Simulation summary

formula & symmetry & case & observed & method & remark & electron affinity (EA) [eV] \\
\hline
ordered CdSe$_{0.5}$Te$_{0.5}$ & No. 31 & (100)-oriented surface, slab thickness = 6.7 Å & - & PBEsol+D3(BJ) & - & 3.70 \\
1T-SnSSe & - & two-dimensional crystal, layer count 2 & - & r2SCAN+D3(BJ) & doubtful & 5.06 \\
rock-salt BaS & Fm-3m & (110) surface, 6.7 Å film & BaS (cubic, Fm-3m): electron affinity 0.84 eV (800 K) & HSE06 & - & 1.98 \\
InGaAs2 & Pmn21 & (100) surface, 4.2 Å film & - & PBE & - & 3.42 \\
wurtzite zinc selenide & No. 186 & (10-10)-oriented surface, slab thickness = 10.3 Å & ZnSe (F-43m): electron affinity 4.09 eV (approximate value) & HSE06@PBE & - & 3.59 \\
3C-silicon carbide & No. 216 & (110)-oriented surface, 15.4-Å-thick slab passivated with hydrogen & - & PBEsol & - & 3.50 \\
4H-lead iodide & No. 186 & two-dimensional crystal, layer count 2 & - & PBE0@PBE & - & 3.32 \\
HgZn4Se4Te & Imm2 & (100) surface, 4.2 Å film & - & r2SCAN+D4 & - & 3.72 \\